First-principles data

SrGaGe (Imm2) was studied in DFT-r2SCAN, where its mean interband ε″ (800–2500 nm) equals 16. Y₃Rh₂PdSn₃ (P-62m) was studied in DFT-r2SCAN, where its mean interband ε″ (800–2500 nm) equals 21. SrSn (Cmcm) was studied in DFT-r2SCAN, where its mean interband ε″ (800–2500 nm) equals 5.5. Within DFT-r2SCAN, CaRuRhB2 (I-4m2) is found to have a mean interband ε″ (800–2500 nm) of 3.4. Within DFT-r2SCAN, Zr₃PtAl₃Si₂ (P-62m) is found to have a mean interband ε″ (800–2500 nm) of 31. Y₆Al₂CN (Fm-3m) was studied in DFT-r2SCAN, where its mean interband ε″ (800–2500 nm) equals 8.8. Sr₂Sc₂Sb₂S (I4/mmm) was studied in r2SCAN+rVV10, where its mean interband ε″ (800–2500 nm) equals 7.4. Sc3Rh2IrSn3 (P-62m) was studied in DFT-r2SCAN, where its mean interband ε″ (800–2500 nm) equals 17. Ti4Ru3Zn (Pmmm) was studied in DFT-r2SCAN, where its mean interband ε″ (800–2500 nm) equals 27. Within DFT-r2SCAN, NbCoB₃ (Cmcm) is found to have a mean interband ε″ (800–2500 nm) of 38. TiTaMoGa (P4mm) was studied in DFT-r2SCAN, where its mean interband ε″ (800–2500 nm) equals 36. Within r2SCAN+rVV10, TaSb (P4/nmm) is found to have a mean interband ε″ (800–2500 nm) of 41. Ba₂InGa₃ (Cm) was studied in DFT-r2SCAN, where its mean interband ε″ (800–2500 nm) equals 25. Within DFT-r2SCAN, SrPd (P6₃/mmc) is found to have a mean interband ε″ (800–2500 nm) of 17. Y₃SiSe₂ (Immm) was studied in DFT-r2SCAN, where its mean interband ε″ (800–2500 nm) equals 2.4. NbWMo₆ (P4/mmm) was studied in DFT-r2SCAN, where its mean interband ε″ (800–2500 nm) equals 32. CaCePt2As2 (P-3m1) was studied in DFT-r2SCAN, where its mean interband ε″ (800–2500 nm) equals 23. IrAuZn₂ (P4/mmm) was studied in DFT-r2SCAN, where its mean interband ε″ (800–2500 nm) equals 29. Y2Co2B2C (C2/m) was studied in DFT-r2SCAN, where its mean interband ε″ (800–2500 nm) equals 30. Pd₉InBi₂ (P4/mmm) was studied in DFT-r2SCAN, where its mean interband ε″ (800–2500 nm) equals 42. Hf₂Co (Pnma) was studied in DFT-r2SCAN, where its mean interband ε″ (800–2500 nm) equals 26. HfIrGe (Pnma) was studied in DFT-r2SCAN, where its mean interband ε″ (800–2500 nm) equals 18. Y₂Ir₃Si₄ (Cmce) was studied in DFT-r2SCAN, where its mean interband ε″ (800–2500 nm) equals 31. Within DFT-r2SCAN, Pd₂Pt₆In (C2/m) is found to have a mean interband ε″ (800–2500 nm) of 48. Within DFT-r2SCAN, CaRh₂B₂ (Fddd) is found to have a mean interband ε″ (800–2500 nm) of 25. Co2Pt3 (I4/mmm) was studied in DFT-r2SCAN, where its mean interband ε″ (800–2500 nm) equals 47. Within DFT-r2SCAN, TiRhSi₂ (Pnma) is found to have a mean interband ε″ (800–2500 nm) of 22. Zr₂IrCu (Pmc2₁) was studied in DFT-r2SCAN, where its mean interband ε″ (800–2500 nm) equals 41. ScZn₁₂ (I4/mmm) was studied in DFT-r2SCAN, where its mean interband ε″ (800–2500 nm) equals 44. Ti₃InGa₂ (P4/mmm) was studied in DFT-r2SCAN, where its mean interband ε″ (800–2500 nm) equals 26. V₂Rh₅Ir (Amm2) was studied in DFT-r2SCAN, where its mean interband ε″ (800–2500 nm) equals 49. Within DFT-r2SCAN, Sc₃AlO (Cmcm) is found to have a mean interband ε″ (800–2500 nm) of 20.